Computed values

* Pt3TeSSe4, sheet, -0.8% uniaxial strain along a shortest lattice vector: DFT (PBEsol) lateral strain ε_lat (in-plane) 0.222 %
* aluminum gallium tungsten oxide Al3Ga3WO12 (R3), under 6 GPa pressure: PET-OMat-S+D3(BJ) (machine-learned potential) V/N 9.5 Å^3/atom